Simulation summary

At the HSE06 level, ZnIrMg₆ (I4/mmm, No. 139) shows a formation energy of -0.2 eV/atom.
According to rev-vdW-DF2, MgRu2Al3 (P4/mmm) (remark: doubtful: it includes the strain energy of another functional's geometry) has a formation energy of -0.5 eV/atom.
According to HSE06, ZnZr₂N (Cmcm, No. 63) has a formation energy of -1.1 eV/atom.
According to LDA, AgCu₂Sc₃Se₆ (P-31m, No. 162) (remark: doubtful: it includes the strain energy of another functional's geometry) has a formation energy of -1.1 eV/atom.
According to HSE06, HfTi2SiO8 (Imm2) has a formation energy of -3.1 eV/atom.
At the HSE06 level, ordered Cd₀.₈Hg₀.₂S₀.₂Se₀.₈ (Imm2, No. 44) shows a formation energy of -0.7 eV/atom.
According to r2SCAN, La₅NO₂SeS₃ (Cm, No. 8) has a formation energy of -2.8 eV/atom.
According to PET-OMAD-S (machine-learned potential), InZr₂N (Cmcm, No. 63) has a formation energy of -1.2 eV/atom.
At the r2SCAN level, Ag₃CdSc₈ (C2/m, No. 12) shows a formation energy of -0.2 eV/atom.
At the HSE06 level, Mn₃V₆TiZr₂ (Immm, No. 71) shows a formation energy of 0.3 eV/atom.
At the r2SCAN level, Al₈PtCo₅ (P2/m, No. 10) shows a formation energy of -0.5 eV/atom.
At the optB88-vdW level, Ti2VN3 (P21/m) (remark: doubtful: it includes the strain energy of another functional's geometry) shows a formation energy of -1.9 eV/atom.
At the PET-OMat-S (machine-learned potential) level, GaFeMnV (F-43m, No. 216) shows a formation energy of -0.3 eV/atom.
According to PET-OMat-S (machine-learned potential), Pd₂Pt₇NiCo₂ (I4mm, No. 107) has a formation energy of -0.1 eV/atom.
At the r2SCAN level, AuAg₃GeSb₃ (P4/mmm, No. 123) shows a formation energy of 0.2 eV/atom.
According to r2SCAN, RuNb₅ (P4/mmm, No. 123) has a formation energy of -0.2 eV/atom.